| Crystal | Space group | System | Method | Remark | ¹⁸³W isotropic hyperfine coupling constant [MHz] |
|---|---|---|---|---|---|
| ordered Hf0.5Zr0.5O2 | Pc | defect pair of a Zr vacancy defect and a W-on-Hf substitution (Vac_Zr–W_Hf), polar orthorhombic phase, Hf and Zr in alternate (001) planes, charge -3, spin 1/2, about C1 symmetry, nucleus: W with 7 O at 1.77 to 2.50 Å, part of the defect and with the most spin | DD-PBE0 on HSE06 geometries | transition-metal guests' couplings missed their lab check; much of the isotropic part may be the PAW potential's error; the PAW potential made test molecules' isotropic parts too large; the orbital term is left out, and may be large; the isotropic part lacks core polarization | -178 |
| monoclinic HfO2 | - | defect pair of a W-on-Hf substitution and a Si-on-Hf substitution (W_Hf–Si_Hf), charge -2, spin 1, about C1 symmetry, nucleus: W with 6 O at 2.02 to 2.24 Å, part of the defect and with the most spin | PBEsol on HSE06 geometries | transition-metal guests' couplings missed their lab check; may be spin-contaminated; much of the isotropic part may be the PAW potential's error; the PAW potential made test molecules' isotropic parts too large; the orbital term is left out, and may be large; the isotropic part lacks core polarization | -139 |
| GaN | - | W-on-Ga substitution (W_Ga), charge +1, spin 1, about C3v symmetry, nucleus: W with 4 N at 1.98 to 2.03 Å, part of the defect and with the most spin | PBEsol on HSE06 geometries | transition-metal guests' couplings missed their lab check; much of the isotropic part may be the PAW potential's error; the PAW potential made test molecules' isotropic parts too large; the orbital term is left out, and may be large; the isotropic part lacks core polarization | -76.7 |
| 3C-SiC | F-43m | W on Si's site, 3C polytype, charge 0, spin 1, about Td symmetry, nucleus: W with 4 C at 2.03 Å, part of the defect and with the most spin | DD-PBE0 on HSE06 geometries | transition-metal guests' couplings missed their lab check; much of the isotropic part may be the PAW potential's error; the PAW potential made test molecules' isotropic parts too large; the orbital term is left out, and may be large; the isotropic part lacks core polarization | -98.0 |
| β-Ga2O3 | C2/m | W-on-Ga substitution (W_Ga), charge +1, spin 1, on the Ga site with 6 O at a mean 2.00 Å, about C1 symmetry, nucleus: W with 6 O at 1.95 to 2.11 Å, part of the defect and with the most spin | DD-PBE0 on HSE06 geometries | transition-metal guests' couplings missed their lab check; much of the isotropic part may be the PAW potential's error; the PAW potential made test molecules' isotropic parts too large; the orbital term is left out, and may be large; the isotropic part lacks core polarization | -183 |